Crystal; System; Method; Remark; Result
pristine β-Si₃N₄(0001); "Si atom (in C6H17N2Si; bonded to 2 C and 2 N, and to N of the surface) of reacted SiMe2(NMe2)2 (split into C6H17N2Si (on N and Si) and H (on N)), adsorbed at a surface density of 0.67 × 10¹⁴ per cm²"; r²SCAN ΔSCF on r²SCAN+rVV10 geometries; "its lab check passed, but had no case like this; the surface is metastable, as it has a lower form; other products may be lower"; "Si 2p3/2 binding energy (referenced to the vacuum level of the adsorbate-free surface, calibrated to one measured line) 107.59 eV; Si 2p3/2 core-level shift with respect to the substrate line 0.78 eV; Si 2p3/2 CLS in the initial-state approximation, relative to the substrate peak 0.98 eV; Si 2p3/2 XPS shift due to final-state effects, measured from the substrate's own peak -0.20 eV"
hydroxylated α-cristobalite SiO₂(101) (single silanols, 4.9 OH/nm²); "Si atom (in C2H6ClO3Si; bonded to O, C and Cl, and to O of the surface) of the adsorbed product of the step O-SiMe2Cl* + O3 → O-SiMeCl(OOOMe)* (earlier: SiMe2Cl2 binds at O-H and loses Cl as HCl), adsorbed at a surface density of 0.61 × 10¹⁴ per cm²"; r²SCAN ΔSCF on r²SCAN+rVV10 geometries; "its lab check passed, but had no case like this; the product may have lower forms"; "Si 2p3/2 binding energy (referenced to the vacuum level of the adsorbate-free surface, calibrated to one measured line) 108.20 eV; Si 2p3/2 core-level shift with respect to the substrate line -0.45 eV; Si 2p3/2 CLS in the initial-state approximation, relative to the substrate peak -0.21 eV; Si 2p3/2 XPS shift due to final-state effects, measured from the substrate's own peak -0.24 eV"
bare Cu(111); Si atom (bonded to 3 F, and to Cu of the surface) of intact adsorbed SiF3, coverage 1.14 per nm²; PBEsol ΔSCF on r²SCAN+rVV10 geometries; its lab check passed, but had no case like this; binding energy of the Si 2p3/2 photoemission line (zero at the Fermi level, calibrated using one measured line) 101.62 eV
amorphous Al₂O₃ with 7.2 OH groups/nm²; Si atom (bonded to 2 H and 2 N) of intact adsorbed SiH2(NEt2)2, adsorbed at a surface density of 0.45 × 10¹⁴ per cm²; r²SCAN ΔSCF on r²SCAN+rVV10 geometries; "its lab check passed, but had no case like this; one small patch, and a learned potential made the glass; the surface is metastable, as it has a lower form"; Si 2p3/2 binding energy (referenced to the vacuum level of the adsorbate-free surface, calibrated to one measured line) 106.43 eV
fluorinated monoclinic HfO2(-111), with 18.3 F per nm²; Si atom (bonded to 2 H and 2 N) of intact adsorbed SiH2(NHtBu)2, coverage 0.76 per nm²; HSE06 ΔSCF on r²SCAN+rVV10 geometries; "its lab check passed, but had no case like this; the surface is metastable, as it has a lower form; a bond of the surface opens"; Si 2p3/2 binding energy (referenced to the vacuum level of the adsorbate-free surface, calibrated to one measured line) 106.96 eV
bare, unpassivated (100) TiN; "Si atom (in C2H6ClSi; bonded to 2 C and Cl, and to Ti of the surface) of reacted SiMe2Cl2 (split into C2H6ClSi (on Ti) and Cl (on Ti)), adsorbed at a surface density of 0.86 × 10¹⁴ per cm²"; PBEsol ΔSCF on r²SCAN+rVV10 geometries; "its lab check passed, but had no case like this; other products may be lower"; binding energy of the Si 2p3/2 photoemission line (zero at the Fermi level, calibrated using one measured line) 100.15 eV
dimerized Si(100) (2×1) fully covered by NH₂/H pairs, one per dimer, with the NH₂ groups in line along one side of the row; "surface Si atom (bonded to 3 Si, and to C of the adsorbate; 1.7 Å below the adsorbate-free surface's top heavy atom; one of 2 alike) beside reacted hexafluorobutadiene (turned into C4H4F6N2 (with H4N2 from the slab, on Si)), adsorbed at a surface density of 0.85 × 10¹⁴ per cm²"; HSE06 ΔSCF on r²SCAN+rVV10 geometries; "its lab check passed, but had no case like this; other products may be lower"; "Si 2p3/2 binding energy (referenced to the vacuum level of the adsorbate-free surface, calibrated to one measured line) 103.85 eV; Si 2p3/2 core-level shift with respect to the substrate line 0.49 eV"
bare, unpassivated (111) Cu₂O; "Si atom (in Cl3Si; bonded to 3 Cl, and to O of the surface) of reacted SiCl4 (split into Cl3Si (on Cu and O) and Cl (on Cu)), adsorbed at a surface density of 0.81 × 10¹⁴ per cm²"; PBEsol ΔSCF on r²SCAN+rVV10 geometries; "its lab check passed, but had no case like this; another termination may be more stable; the surface is metastable, as it has a lower form; includes a rearrangement of the slab; other products may be lower; less sure, as electrons probably drifted into a level that the hole pulls down"; Si 2p3/2 binding energy (referenced to the vacuum level of the adsorbate-free surface, calibrated to one measured line) 108.40 eV
clean (100) facet of the cubic polymorph of TaN (distorted structure); Si atom (bonded to 4 Cl, and to Ta of the surface) of intact adsorbed SiCl4, adsorbed at a surface density of 0.65 × 10¹⁴ per cm²; r²SCAN ΔSCF on r²SCAN+rVV10 geometries; "its lab check passed, but had no case like this; the thin slab distorts; the surface is metastable, as it has a lower form; partly dissociated, with a bond stretched by over 18%; the slab is probably too thin, so it may be 0.4 eV off; at best metastable, as a reacted form is lower"; binding energy of the Si 2p3/2 photoemission line (zero at the Fermi level, calibrated using one measured line) 101.85 eV
bare C54-TiSi2(001); "surface Si atom (bonded to 4 Ti and Si, and to Zr of the adsorbate; 0.1 Å below the adsorbate-free surface's top heavy atom) beside intact adsorbed ZrCp(NMe2)3, coverage 0.64 per nm²"; r²SCAN ΔSCF on r²SCAN+rVV10 geometries; "its lab check passed, but had no case like this; the thin slab distorts; the surface is metastable, as it has a lower form; at best metastable, as a reacted form is lower"; "binding energy of the Si 2p3/2 photoemission line (zero at the Fermi level, calibrated using one measured line) 98.84 eV; Si 2p3/2 core-level shift with respect to the substrate line -0.13 eV; Si 2p3/2 CLS in the initial-state approximation, relative to the substrate peak -0.05 eV; Si 2p3/2 XPS shift due to final-state effects, measured from the substrate's own peak -0.08 eV"
amorphous InGaZnO₄ with 6.9 OH groups/nm²; "Si atom (in ClH2OSi; bonded to H, O and Cl, and to O of the surface) of the adsorbed product of the step O-SiHCl2* + H2O → O-SiHCl(OH)* + HCl (earlier: SiHCl3 binds at O-H and loses Cl as HCl), adsorbed at a surface density of 0.86 × 10¹⁴ per cm²"; r²SCAN ΔSCF on r²SCAN+rVV10 geometries; "its lab check passed, but had no case like this; one small patch, and a learned potential made the glass; the surface is metastable, as it has a lower form; the product may have lower forms"; Si 2p3/2 binding energy (referenced to the vacuum level of the adsorbate-free surface, calibrated to one measured line) 106.87 eV
non-passivated (112̄0) surface of 4H-SiC; "surface Si atom (bonded to 3 C, and to O of the adsorbate; 0.1 Å below the adsorbate-free surface's top heavy atom) beside intact adsorbed EtOH, adsorbed at a surface density of 0.93 × 10¹⁴ per cm²"; PBEsol ΔSCF on r²SCAN+rVV10 geometries; at best metastable, as a reacted form is lower; "Si 2p3/2 binding energy (referenced to the vacuum level of the adsorbate-free surface, calibrated to one measured line) 105.72 eV; Si 2p3/2 core-level shift with respect to the substrate line 0.16 eV"
hydroxylated (111)-oriented slab of bixbyite In₂O₃ with 3.4 bridged OH groups per nm²; "Si atom (in C4H13N2Si; bonded to H and 2 N, and to O of the surface) of the adsorbed product of the step O-H* + SiH(NMe2)3 → O-SiH(NMe2)2* + HNMe2, adsorbed at a surface density of 0.56 × 10¹⁴ per cm²"; PBEsol ΔSCF on r²SCAN+rVV10 geometries; "its lab check passed, but had no case like this; the product may have lower forms"; Si 2p3/2 binding energy (referenced to the vacuum level of the adsorbate-free surface, calibrated to one measured line) 105.58 eV
pristine (010) facet of Pnma NiSi (smallest lattice constant b); "surface Si atom (bonded to 4 Ni and Si, and to O of the adsorbate; level with the adsorbate-free surface's top heavy atom) beside intact adsorbed dicobalt hexacarbonyl tert-butylacetylene, adsorbed at a surface density of 0.44 × 10¹⁴ per cm²"; RPBE ΔSCF on r²SCAN+rVV10 geometries; "its lab check passed, but had no case like this; the thin slab distorts; the surface is metastable, as it has a lower form; partly dissociated, with a bond stretched by over 18%; a bond of the surface opens"; "binding energy of the Si 2p3/2 photoemission line (zero at the Fermi level, calibrated using one measured line) 99.98 eV; Si 2p3/2 core-level shift with respect to the substrate line 0.30 eV"
bare CoSi2(111), ending in a Si-Co-Si trilayer; "surface Si atom (bonded to 3 Co and 3 Si, and to Cl of the adsorbate; level with the adsorbate-free surface's top heavy atom; one of 3 alike) beside reacted WCl6 (split into Cl5W (on Co and Si) and Cl (on Si)), coverage 0.91 per nm²"; RPBE ΔSCF on r²SCAN+rVV10 geometries; "its lab check passed, but had no case like this; other products may be lower"; "binding energy of the Si 2p3/2 photoemission line (zero at the Fermi level, calibrated using one measured line) 99.77 eV; Si 2p3/2 core-level shift with respect to the substrate line 0.28 eV"
bare Si0.5Ge0.5(100), with buckled dimers (p(2×2)); "surface Si atom (bonded to Si and Ge, and to 2 O of the adsorbate; 0.8 Å below the adsorbate-free surface's top heavy atom) beside reacted RuO4 (split into ORu (on Ge and Si), 2 × O (on Ge and Si) and O (on Si)), coverage 0.82 per nm²"; PBEsol ΔSCF on r²SCAN+rVV10 geometries; "its lab check passed, but had no case like this; one random arrangement of the alloy; other products may be lower"; "Si 2p3/2 binding energy (referenced to the vacuum level of the adsorbate-free surface, calibrated to one measured line) 104.74 eV; Si 2p3/2 core-level shift with respect to the substrate line 0.45 eV"